Calculations on 3C-SiC:V (F-43m, [V] = 1.5×10²¹ cm⁻³, 3.12% of C sites) (periodic array of neutral dopants, at the undoped r2SCAN lattice, site symmetry 3m, no spin-orbit coupling) with TASK on r²SCAN geometries (remark: not checked against measurements; the valence band edge is ill-defined) yield a calculated Ē(lowest majority-spin V d gap level) − E_VBM of 0.29 eV, a calculated bottom of the lowest majority-spin V d level in the gap (above the valence band edge) of 0.10 eV, a calculated maximum energy of the lowest majority-spin V d band in the gap relative to the valence band maximum of 0.45 eV, a lowest majority-spin V-d gap level occupancy of 100 % and a share on V of the lowest majority-spin V d level in the gap of 47 %.